[MS-PBEl] Nb4Mn4Ru4Al3Ga [No. 215]: electronic density of states near the Fermi level (within about 0.4 eV) = 0.488 states/eV per atom, spin polarisation near the Fermi level = -82.50 %, largest local spin magnetic moment μ_spin = 1.081 Bohr magnetons
[BEEF-vdW] Ta5Nb3N6 [No. 12]: electronic density of states near the Fermi level (within about 0.4 eV) = 0.364 states/eV per atom
[r2SCAN] HfNbO4 [No. 12], constrained to the HfVO4 lattice: electronic density of states near the Fermi level (within about 0.4 eV) = 0.218 states/eV per atom
[MS0] AgSn2Sb [R-3m]: electronic density of states near the Fermi level (within about 0.4 eV) = 0.452 states/eV per atom
[GAM] Y2FeC [No. 71], ↑↓↑↓ spin stacking of (001) planes: electronic density of states near the Fermi level (within about 0.4 eV) = 1.113 states/eV per atom, largest local spin magnetic moment μ_spin = 2.630 Bohr magnetons, energy difference E − E(FM start) = 71.52 meV per Fe atom
[PBEsol] Y2Ag2MgGa2 [P-1], C2/m order: electronic density of states near the Fermi level (within about 0.4 eV) = 0.568 states/eV per atom
[PBEsol] SrRuO3 [Pnma], +2.25% shear strain between [010] and [100]: electronic density of states near the Fermi level (within about 0.4 eV) = 0.833 states/eV per atom, E(ε) − E(0) = 1.207 meV per atom, τ_shear = 1.459 GPa
[PBEsol] Sc4Bi3Se [Cmmm], Cmmm order: electronic density of states near the Fermi level (within about 0.4 eV) = 0.413 states/eV per atom
[r2SCAN+D3(BJ)] TiSn3S2Se4Te2 [No. 156]: electronic density of states near the Fermi level (within about 0.4 eV) = 0.366 states/eV per atom
[LDA] TaMnCoRh [I-4m2]: electronic density of states near the Fermi level (within about 0.4 eV) = 1.085 states/eV per atom, largest local spin magnetic moment μ_spin = 1.727 Bohr magnetons
[PBEsol] NaCa3Ta4N8 [R-3m], -0.75% uniaxial strain along [11-20]: electronic density of states near the Fermi level (within about 0.4 eV) = 0.281 states/eV per atom, E(ε) − E(0) = 0.855 meV per atom, uniaxial tensile stress (negative in compression) = -2.962 GPa
[r2SCAN] Zr7W6O30 [P3]: electronic density of states near the Fermi level (within about 0.4 eV) = 0.191 states/eV per atom